First-principles data

amorphous indium gallium zinc oxide with an atomic ratio of In:Ga:Zn = 3:1:2, In atom (with a share of the trapped electrons; neighbours O at 2.23, 2.34, 2.36 and 2.60 Å; nearest metal In at 3.09 Å; 1.5 Å from the defect) at an O vacancy with one H 4.4 Å away (charge -1; as H on metal; the missing O was bonded to 3 In; the metals nearest to the vacant site are In at 1.5 Å, In at 2.2 Å, Ga at 2.5 Å, In at 2.7 Å and In at 3.5 Å) / HSE06 ΔSCF on r2SCAN geometries (remark: not checked against measurements; a learned potential made the glass; it may ionize in a larger cell; metals trap two of the electrons, and in HSE06 such forms are almost never as stable as charge +1; includes a lasting rearrangement of the glass; without the cell's charged background, about 0.2 eV higher per unit of positive charge) / In 3d BE shift vs. mean In BE of the defect-free film: -0.43 eV
amorphous InGaZnO4 of low density (5.24 g/cm³), In atom (with a share of the trapped electrons; neighbours O at 2.10, 2.20, 2.25 and 2.63 Å; nearest metal In at 2.83 Å; 4.36 Å from the defect) at interstitial H (charge -1; as a hydroxyl; nearest metals Zn at 2.5 Å, Zn at 2.6 Å, In at 2.8 Å, Ga at 2.9 Å and Zn at 3.1 Å) / HSE06 ΔSCF on r2SCAN geometries (remark: not checked against measurements; a learned potential made the glass; the structure isn't a minimum in HSE06; metals trap two of the electrons, and in HSE06 such forms are almost never as stable as charge +1; without the cell's charged background, about 0.2 eV higher per unit of positive charge) / In 3d BE shift vs. mean In BE of the defect-free film: -0.03 eV
a-InGaO (In:Ga = 1:1), In atom (neighbours O at 2.11, 2.13, 2.13, 2.18, 2.31 and 2.35 Å; nearest metal Ga at 3.09 Å), quenched structure 6, no defects / HSE06 ΔSCF on r2SCAN geometries (remark: not checked against measurements; a learned potential made the glass) / In 3d BE shift vs. mean In BE of the defect-free film: -0.34 eV
amorphous In-Ga-Zn oxide (In:Ga:Zn = 4:1:1), In atom (neighbours O at 2.10, 2.13, 2.14 and 2.15 Å; H at 1.85 Å; nearest metal In at 3.15 Å; 1.85 Å from the defect) at an O vacancy with one H 2.5 Å away (charge -1; as H on metal; the missing O was bonded to 4 In; the metals nearest to the vacant site are In at 1.9 Å, In at 2.0 Å, In at 2.0 Å, In at 2.4 Å and In at 3.7 Å) / HSE06 ΔSCF on r2SCAN geometries (remark: not checked against measurements; a learned potential made the glass; the structure isn't a minimum in HSE06; it may ionize in a larger cell; metals trap two of the electrons, and in HSE06 such forms are almost never as stable as charge +1; includes a lasting rearrangement of the glass; without the cell's charged background, about 0.2 eV higher per unit of positive charge) / In 3d BE shift vs. mean In BE of the defect-free film: -0.01 eV